Q: What does r2SCAN+rVV10 give for KAgTiTe<sub>3</sub> (P2<sub>1</sub>/m)?
A: The number of 5s electrons per tellurium atom in filled states is 1.8, the band center ε_5s − E<sub>VBM</sub> of occupied Te states is -11.27 eV, the number of 5p electrons per tellurium atom in filled states is 4.7 and the band center ε_5p − E<sub>VBM</sub> of occupied Te states is -2.73 eV.

Task: estimate the r2SCAN meta-GGA result for Ti<sub>3</sub>SbN (Cmcm).
Answer: number of 3d electrons per titanium atom in filled states 2.9, Ti 3d-band center vs. E<sub>F</sub> (occupied states) -2.18 eV, number of 5s electrons per antimony atom in filled states 1.5, Sb 5s-band center vs. E<sub>F</sub> (occupied states) -10.80 eV, number of 5p electrons per antimony atom in filled states 3.7 and Sb 5p-band center vs. E<sub>F</sub> (occupied states) -4.16 eV

Task: estimate the r2SCAN meta-GGA result for Pd<sub>4</sub>AgB (Immm).
Answer: number of 4d electrons per palladium atom in filled states 9.3, Pd 4d-band center vs. E<sub>F</sub> (occupied states) -2.81 eV, number of 4d electrons per silver atom in filled states 9.8, Ag 4d-band center vs. E<sub>F</sub> (occupied states) -4.24 eV, number of 2p electrons per boron atom in filled states 2.3 and B 2p-band center vs. E<sub>F</sub> (occupied states) -5.46 eV

Task: estimate the r2SCAN+rVV10 result for Rb2AcScS4 (P2/m).
Answer: number of 4p electrons per rubidium atom in filled states 6.0, band center ε_4p − E<sub>VBM</sub> of occupied Rb states -10.29 eV, number of 3d electrons per scandium atom in filled states 1.5, number of 6d electrons per actinium atom in filled states 1.8, number of 5f electrons per actinium atom in filled states 0.5 and band center ε_5f − E<sub>VBM</sub> of occupied Ac states -2.38 eV

Q: What does r2SCAN+rVV10 give for C<sub>16</sub>H<sub>17</sub>N<sub>3</sub>O<sub>2</sub> (P-1)?
A: The number of 2p electrons per carbon atom in filled states is 2.8, the band center ε_2p − E<sub>VBM</sub> of occupied C states is -4.60 eV, the number of 1s electrons per hydrogen atom in filled states is 0.7, the band center ε_1s − E<sub>VBM</sub> of occupied H states is -5.80 eV, the number of 2p electrons per oxygen atom in filled states is 4.7 and the band center ε_2p − E<sub>VBM</sub> of occupied O states is -3.03 eV.

Q: What does r2SCAN meta-GGA give for La11Cu4Si6 (C2/m)?
A: The number of 3p electrons per silicon atom in filled states is 3.1 and the Si 3p-band center vs. E<sub>F</sub> (occupied states) is -1.69 eV.

Task: estimate the r2SCAN meta-GGA result for double perovskite Ba<sub>2</sub>YbNbO<sub>6</sub>.
Answer: number of 5p electrons per barium atom in filled states 5.9, band center ε_5p − E<sub>VBM</sub> of occupied Ba states -11.28 eV, number of 5d electrons per ytterbium atom in filled states 1.4, band center ε_5d − E<sub>VBM</sub> of occupied Yb states -3.09 eV, number of 4f electrons per ytterbium atom in filled states 13 and band center ε_4f − E<sub>VBM</sub> of occupied Yb states -1.32 eV

Q: What does r2SCAN meta-GGA give for Sr<sub>3</sub>PdZn<sub>3</sub> (C2/m)?
A: The number of 4d electrons per palladium atom in filled states is 9.7, the Pd 4d-band center vs. E<sub>F</sub> (occupied states) is -3.00 eV, the number of 3d electrons per zinc atom in filled states is 10 and the Zn 3d-band center vs. E<sub>F</sub> (occupied states) is -7.34 eV.

Q: What does r2SCAN+rVV10 give for CsCdSnCl<sub>5</sub> (C2/c)?
A: The number of 5p electrons per tin atom in filled states is 1.3, the number of 3p electrons per chlorine atom in filled states is 5.6 and the band center ε_3p − E<sub>VBM</sub> of occupied Cl states is -2.81 eV.

Q: What does r2SCAN meta-GGA give for CaCuZn<sub>2</sub> (Cmcm)?
A: The number of 3d electrons per copper atom in filled states is 9.8, the Cu 3d-band center vs. E<sub>F</sub> (occupied states) is -3.35 eV, the number of 3d electrons per zinc atom in filled states is 10 and the Zn 3d-band center vs. E<sub>F</sub> (occupied states) is -7.37 eV.

Q: What does r2SCAN+U give for Tl2FeRhO6 (R3)?
A: The number of 6s electrons per thallium atom in filled states is 0.9, the Tl 6s-band center vs. E<sub>F</sub> (occupied states) is -6.09 eV, the number of 6p electrons per thallium atom in filled states is 0.7, the Tl 6p-band center vs. E<sub>F</sub> (occupied states) is -4.42 eV, the number of 3d electrons per iron atom in filled states is 5.7 and the Fe 3d-band center vs. E<sub>F</sub> (occupied states) is -6.82 eV.

Task: estimate the r2SCAN meta-GGA result for MnCu<sub>4</sub>In (P6<sub>3</sub>mc).
Answer: number of 5p electrons per indium atom in filled states 3.0 and In 5p-band center vs. E<sub>F</sub> (occupied states) -3.49 eV

Q: What does r2SCAN meta-GGA give for Pd8P2S (C2/m)?
A: The number of 4d electrons per palladium atom in filled states is 9.2, the Pd 4d-band center vs. E<sub>F</sub> (occupied states) is -3.16 eV, the number of 3p electrons per phosphorus atom in filled states is 3.4, the P 3p-band center vs. E<sub>F</sub> (occupied states) is -5.61 eV, the number of 3p electrons per sulfur atom in filled states is 4.4 and the S 3p-band center vs. E<sub>F</sub> (occupied states) is -5.33 eV.

Task: estimate the r2SCAN meta-GGA result for Ag<sub>3</sub>Pd<sub>3</sub>GaO<sub>8</sub> (C2/m).
Answer: number of 4p electrons per gallium atom in filled states 0.7, Ga 4p-band center vs. E<sub>F</sub> (occupied states) -5.42 eV, number of 2p electrons per oxygen atom in filled states 4.9 and O 2p-band center vs. E<sub>F</sub> (occupied states) -4.57 eV

Q: What does r2SCAN meta-GGA give for PuAu<sub>2</sub>Si<sub>2</sub> (I4/mmm)?
A: The number of 3p electrons per silicon atom in filled states is 3.0 and the Si 3p-band center vs. E<sub>F</sub> (occupied states) is -4.06 eV.

Q: What does r2SCAN meta-GGA give for NaLi2YBi2 (P-3m1)?
A: The number of 4d electrons per yttrium atom in filled states is 1.9, the number of 6s electrons per bismuth atom in filled states is 1.7, the band center ε_6s − E<sub>VBM</sub> of occupied Bi states is -11.10 eV, the number of 6p electrons per bismuth atom in filled states is 4.4 and the band center ε_6p − E<sub>VBM</sub> of occupied Bi states is -2.58 eV.